## β-ZrF<sub>4</sub>(100) slab with one ZrF<sub>4</sub> unit added, reaction Zr(TMEDA)* + 4 F* → ZrF4(TMEDA)(g) (TMEDA = tetramethylethylenediamine) at the added Zr atom (originally bonded to 6 F), simulation cell with a 1.54 nm² cross-section parallel to the surface
ωB97M-V//r²SCAN+rVV10 results
remark: not checked against measurements
energy change on desorption of the etch product: 2.87 eV

## the gas-phase dissociation TiF⁻ → Ti⁻ + F
ωB97M-V//ωB97X-D3(BJ) results
remark: not checked against measurements
energy change on dissociation at 0 K: 6.65 eV

## gaseous NiI(NH2)⁺, rearranged, cation of: amidoiodonickel
ωB97M-V//ωB97X-D3(BJ) results
remark: a ground state's spin is unsure
spin multiplicity of the ground state: 2

## amorphous-phase Zr<sub>2</sub>Al<sub>2</sub>O<sub>7</sub>, reaction Al-O + HF → Al-F + H-O of one molecule with one Al-O bond, at a representative 2 Å Al–O bond, with the attacked Al coordinated by 6 O, and the leaving O by 2 Al and 1 Zr at 98° and 126° to that bond
r²SCAN+rVV10 results
remark: this method missed its lab check on reaction energies; a learned potential made the glass; other bonds change too; the search is unsure in glasses with a metal; the molecule falls apart with no barrier
energy of reaction from the separated gas molecule and glass, negative when energetically favored: -0.53 eV

## amorphous indium gallium zinc oxide with an atomic ratio of In:Ga:Zn = 3:1:2, O atom (bonded to 1 In, 1 Ga and 1 Zn; 3.12 Å from the defect) at interstitial H (charge +1; as a hydroxyl; nearest metals Zn at 2.5 Å, In at 2.5 Å, Zn at 2.7 Å, In at 2.8 Å and Ga at 3.5 Å)
r2SCAN results
remark: not checked against measurements; a learned potential made the glass; includes a lasting rearrangement of the glass; without the cell's charged background, about 0.2 eV higher per unit of positive charge; with the core hole its sign may differ
O 1s binding energy shift in the initial-state approximation, relative to the O mean in the pristine film: -0.49 eV
defect-induced initial-state shift in the O 1s binding energy of the same atom: -0.09 eV

## conversion of H<sub>3</sub>PO<sub>4</sub> and Si(OH)(OSiH<sub>3</sub>)(NHSiH<sub>3</sub>)<sub>2</sub> to Si(OH)(NHSiH<sub>3</sub>)<sub>2</sub>(OP(O)(OH)<sub>2</sub>) and SiH<sub>3</sub>(OH) in aqueous medium, pure water as a continuum only, non-dissociated solutes at 1 mol/L
ωB97M-V/SMD//B3LYP-D4 results
remark: checked against only a few measurements
Gibbs free energy of reaction at 25 °C: 4.5 kJ/mol
change in electronic energy on reaction: 0.3 kJ/mol

## Si<sub>3</sub>H<sub>8</sub>* on ScSi(010) (Sc/Si termination, cell with c < a < b)
rev-vdW-DF2 results
remark: some starts fell apart, so it may be short-lived
ZPE change on adsorption: -0.06 eV
adsorbate net charge from Bader charge analysis: -1.78 e
change in work function due to adsorption of one adsorbate per 1.16 nm²: 0.96 eV
maximum harmonic vibrational wavenumber of the adsorbate: 2096 1/cm

## isolated neutral Li–Ga atom pair, Φ = V/V<sub>C</sub>, with V<sub>C</sub> the bare-nucleus Coulomb repulsion, lowest electronic state found
scalar-relativistic r²SCAN results
remark: not checked against measurements
screening function at r = 1.3 Å: 0.00631
screening function at r = 1.4 Å: 0.00469
screening function at r = 1.5 Å: 0.00340
screening function at r = 1.6 Å: 0.00237
screening function at r = 1.8 Å: 0.000926
screening function at r = 2 Å: -0.000212

## low-density amorphous structure of InGaZnO<sub>4</sub> at 5.24 grams per cubic centimetre, O atom (bonded to 1 In, 1 Ga and 1 Zn; to 2 In, 1 Ga and 1 Zn without the defect; 3.16 Å from the defect) at interstitial H (charge -1; as H on metal; nearest metals Ga at 1.6 Å, In at 2.0 Å, Ga at 2.9 Å, Ga at 3.1 Å and Ga at 3.1 Å)
HSE06 on r²SCAN geometries results
remark: such values missed their lab check; a learned potential made the glass; usually not the lowest form at this charge
¹⁷O C_Q: 3.41 MHz

## the reaction CH3N(C)CHC* → CH3NC* + CHC* on Co(0001)
RPBE//rev-vdW-DF2 results
remark: not checked against measurements
ΔE<sub>r</sub> (each adsorbed species calculated separately): -0.05 eV

## amorphous Ga-Zn oxide (Ga:Zn = 5:1), Ga atom (bonded to 5 O at 1.85 to 2.09 Å), defect-free, quenched sample 2
HSE06 on r²SCAN geometries results
remark: such values missed their lab check; a learned potential made the glass
nuclear quadrupole coupling constant C_Q of ⁷¹Ga: -24.4 MHz

## molecule of O<sub>2</sub> occupying an interstice in an amorphous oxide of In and Zn in the atomic ratio 1:5, at a site beside a void where it rests at charge -1 as a superoxide ion, with O bonded to Zn at 2.11 Å, Zn at 2.12 Å, and O bonded to Zn at 2.22 Å
r2SCAN results
remark: a learned potential made the glass; not checked against measurements, and a related check on crystals missed; one site in one model; in a larger cell the conduction band may take its electrons
(-/2-) thermodynamic transition level below the conduction band edge: -0.03 eV